{"formula": "Sb3InGa2Se6Te3", "case": "sheet", "xc": "r²SCAN+rVV10", "remark": "doubtful", "CBM depth below vacuum [eV]": 4.19}
{"formula": "SnO2", "sg": "I4/m", "case": "(100) surface, 16.0 Å film", "experiment": "SnO2 (P42/mnm): band gap = 3.6 eV (n-type)", "xc": "GGA-PBEsol", "calculated band gap Eg [eV]": 0.79}
{"formula": "ZnCdS2(11-20) surface", "sg": "P3m1", "case": "d_slab = 9.8 Å", "xc": "revPBE", "remark": "doubtful: it includes the strain energy of another functional's geometry", "E_surf [J/m²]": 0.25}
{"formula": "MgGeSSe", "sg": "R3m", "case": "neutral Se vacancy, 28-atom cell", "xc": "HSE06@PBE", "calculated largest gap near EF [eV]": 1.390, "calculated energy gap between occupied and unoccupied states [eV]": 1.390}